compound & space group & case & functional & remark & result & experiment \\
\hline
tetragonal silver indium tin telluride (Ag$_{2}$InSnTe$_{4}$) & I$\bar{4}$2m, No. 121 & substitutional Al impurity at the Sn site, site fraction 1/4 & PBEsol & - & near-Fermi-level density of states (DOS, window half-width ≈ 0.4 eV) 0.220 states/eV per atom & - \\
ThCr2Si2-type NpFe$_{2}$Ge$_{2}$ & - & - & r2SCAN+SOC & - & near-Fermi-level density of states (DOS, window half-width ≈ 0.2 eV) 1.094 states/eV per atom; largest local spin magnetic moment μ$_{spin}$ 3.414 μB; maximum absolute local orbital moment 1.620 μB & - \\
zinc-blende AlP & F-43m & - & RS-DDH & - & calculated largest eigenvalue gap in the neighborhood of the Fermi level 2.401 eV; calculated energy gap between occupied and unoccupied states 2.401 eV & band gap 2.45 eV (300 K, indirect) \\
orthorhombic ordered WS$_{0.5}$Se$_{1.5}$ & Pmm2, No. 25 & substitutional As impurity at the Se site (site 1 of 3), site fraction 1/12 & LDA & doubtful: it includes the strain energy of another functional's geometry & energy of substitution 1.6 eV & - \\
trigonal zirconium ruthenium telluride (Zr$_{6}$RuTe$_{2}$) & P31m, No. 157 & neutral antisite Ru on the Zr sublattice (14-fold site), relative to the pure elements, supercell of 27 atoms & r2SCAN & - & ΔE$_{f}$ 1.6 eV & - \\
cubic intermetallic ScHfIrCo & F$\bar{4}$3m, No. 216 & (110) surface plane, slab thickness = 6.7 Å & BEEF-vdW & - & total magnetic moment per atom 0.0 μ_B/atom & - \\
rhombohedral ordered In$_{0.25}$Ga$_{0.75}$P$_{0.75}$As$_{0.25}$ & R3m, No. 160 & (11$\bar{2}$0) surface plane, slab thickness = 9.9 Å & r2SCAN+D4 & - & CBM depth below vacuum 4.2 eV & - \\
tetragonal cerium silicide (CeSi$_{2}$) & I4$_{1}$/amd, No. 141 & (110) surface plane, slab thickness = 5.7 Å & r2SCAN & doubtful: the average over energy may be far from the value at the Fermi level itself, and can even change the other way & near-Fermi-level density of states (DOS, window half-width ≈ 0.2 eV) 1.948 states/eV per atom & - \\
6R-TaS2 & R3m & Cr substituting for Ta (site 1 of 2), 1 in 8 & PBEsol & doubtful: it includes the strain energy of another functional's geometry & energy of substitution 1.2 eV & - \\
monoclinic intermetallic Fe$_{2}$Ir & C2/m, No. 12 & (100) surface plane, slab thickness = 16.7 Å & HISS & - & near-Fermi-level density of states (DOS, window half-width ≈ 0.2 eV) 0.281 states/eV per atom; spin polarisation near the Fermi level -17.67 %; largest local spin magnetic moment μ$_{spin}$ 3.385 μB & - \\
orthorhombic cesium silver niobium sulfide (Cs$_{2}$AgNbS$_{4}$) & Fddd, No. 70 & - & HSE06 & - & enthalpy of formation -1.2 eV atom⁻¹ & - \\
La2YO3 & P-3m1 & - & vdW-DF-cx & - & near-Fermi-level density of states (DOS, window half-width ≈ 0.4 eV) 0.418 states/eV per atom & - \\